DFT results

1. Ni2 Pd1 (space group P-3m1), (0001) surface plane, 12.4 Å thick film: r2SCAN meta-GGA density of states within about 0.2 eV of the Fermi energy 1.012 states/eV per atom, degree of spin polarisation around E_F -65.01 %, maximum local spin moment 0.982 μB
2. Nb1 Pt12 Ti3 (space group P4/mmm), point defect V_Ti^{×} (site 2 of 2), 32-atom supercell: r2SCAN meta-GGA density of states within about 0.4 eV of the Fermi energy 0.481 states/eV per atom